Computed values

According to r²SCAN, orthorhombic BiMoO6Sc [Pca21, #29] has a net magnetization of 0.00 Bohr magnetons per atom.
At the r²SCAN level, orthorhombic GePd shows a ρ of 9.21 g/cm3, a formation energy with respect to competing phases of -27 meV per atom, a cohesive energy (E_coh) of 4.41 eV per atom and an electronic DOS g(E_F) of 0.26 per eV per atom.
According to r²SCAN+rVV10, hexagonal KLiSe [P63/mmc, #194] has an E_f of -1.36 eV per atom.
At the r²SCAN level, orthorhombic Na2PtS2 [Cmc21, #36] shows a V/N of 20.0 Å3/atom.
At the r²SCAN level, orthorhombic AsCs2P2 [Fmmm, #69] shows a ρ of 3.55 g/cm3, a formation energy with respect to competing phases of 14 meV per atom and a cohesive energy (E_coh) of 2.79 eV per atom.
At the r²SCAN level, tetragonal Al3GeRe2 [P4mm, #99] shows an E_f of -0.28 eV per atom.
According to an independent-particle absorption spectrum with spin-orbit coupling (r²SCAN, with HSE06's shift), rhombohedral HfO2Se2Zr [R3, #146] (gap: HSE06, wavelength: 589, thickness: 500) has a theoretical blueshift of the optical absorption onset from the electronic band gap, spin–orbit effects included of 0.55 eV, a real part of the complex refractive index at 589 nm including spin-orbit effects of 2.89 and a birefringence Δn at 589 nm including spin-orbit coupling of 0.000.
According to HSE, Ruddlesden-Popper Ca4O10Ti3 has a theoretical minimum direct band gap of 4.05 eV.
According to phonons alone in PBEsol, at 300 K, orthorhombic Ba2PdPt [Pmma, #51] has an electron mean free path λ (300 K) of 18.3 nm.
According to HSE, rhombohedral Cd2O6SbSc [R3, #146] has a V/N of 12.8 Å3/atom.
At the PBEsol, from the optical spectrum level, MgPd5In3Si [R3m] (wavelength: 800, thickness: 10) shows an intraband plasma frequency of 6.37 eV.
At the r²SCAN+rVV10 level, BeAl2Se4 [Fd-3m] shows a net magnetization of 0.00 Bohr magnetons per atom.
At the r²SCAN+rVV10 level, tetragonal As4GeS4 [I41/a, #88] shows an E_f of -0.14 eV per atom.
At the r²SCAN level, Zr6RhBi2 [P-62m] shows a theoretical band gap of 0.00 eV.
According to HSE, GaF3 [R-3c] has a theoretical minimum direct band gap of 7.77 eV. As measured, GaF3 (R-3c) has a band gap of 9.6 eV (rhombohedral).
According to optB86b-vdW, monoclinic ClMoNbO5 [Pm, #6] has a theoretical minimum direct band gap of 2.21 eV.